Calculated properties

Li₂NaS₂Se₂Ta (Fmm2)
functional: r2SCAN
volume: 25 Å³/atom